{"formula": "orthorhombic LaNdZr2O7", "sg": "Imma", "xc": "DFT (r2SCAN)", "volume [A^3/atom]": 14.2}
{"formula": "BeGeAsP", "sg": "Cc", "case": "(20-1) surface", "xc": "r2SCAN+rVV10", "surface energy per unit area [J/m^2]": 1.17}
{"formula": "tetragonal BaIr2Sn2", "sg": "P4/nmm", "xc": "r2SCAN+rVV10", "mass per unit volume [g/cm³]": 10.99, "decomposition energy ΔEd (compound minus competing phases) [meV per atom]": 14, "E_coh [eV/atom]": 5.36, "density of states at the Fermi energy [per eV per atom]": 0.52}
{"formula": "rhombohedral TlBi7Ge6O24", "sg": "R3", "xc": "r2SCANh", "formation energy [eV/atom]": -1.53}